Computed values

formula  case  functional  lanthanum–carbon distance (centre to ligand) [Å]  lanthanum–chlorine distance (centre to ligand) [Å]  minimum bond angle θ(C–La–Cl) [deg]  widest C–La–Cl angle [deg]  Cl-La-Cl bond angle [deg]
gaseous La(vinyl)Cl2⁻  doublet, anion of: dichloro(vinyl)lanthanum  ωB97X-D3(BJ)  2.482  2.686  110  114  115